At the GGA-PBEsol level, chalcopyrite AgGaSe₂(110) (space group I4̄2d) (slab thickness = 4.2 Å) shows a computed band gap of 2.2 eV. When bulk AgGaSe2 (chalcopyrite, I-42d) is measured, the band gap is 1.83 eV (300 K).
At the TPSS level, Pd_Cu in stannite Cu₂CdSnTe₄ (sublattice concentration 1/8) (remark: doubtful) shows a net spin moment of the cell of 0.500 μB and a largest spin moment on one atom of 0.158 μB.